compound; space group; case; theory; remark; result
orthorhombic Sr₃PbO₄; Amm2, No. 38; -; rVV10; -; effective mass of electrons 0.60 mₑ
cubic ZrNbW₄; F4̄3m, No. 216; -; GGA-PBEsol; -; bulk modulus 244 GPa
tetragonal NbZn₂Ga; P4/mmm, No. 123; -2.25% uniaxial strain along [100]; HSE; without LO-TO splitting; maximum zone-center phonon frequency (no LO-TO splitting) 258 1/cm
ZrAl2Ga; I4/mmm; -; MS2; -; calculated Eg 0.0 eV